hexagonal AlRu3SbY in P-6m2 by HSE06 hybrid DFT => theoretical band gap 0.0 eV
hexagonal GeHfPt in P-62m by r2SCAN meta-GGA => theoretical band gap 0.0 eV